Computed values

Compound; Space group; Functional; V/N [Å³/atom]
Ta6FeAlGa; P-6, No. 174; MS-B86bl; 16
Ca2ScAg4Ge3; P-4m2, No. 115; r2SCAN meta-GGA; 21